First-principles data

Within rev-vdW-DF2, the band of the wag of CH2 bonded to C and N (the higher in wavenumber of 2 such; one mode per cell) at the reacting site after the step O-H* + SiMe3(NEt2) → O-SiMe2(NEt2)* + CH4 on Q³ α-cristobalite SiO<sub>2</sub>(101) surface (4.9 SiOH nm⁻²) (cell area 1.6 nm²) (remark: such values missed their lab check in r2SCAN+rVV10; the product may have lower forms) is found to have a harmonic wavenumber of 1372 cm-1.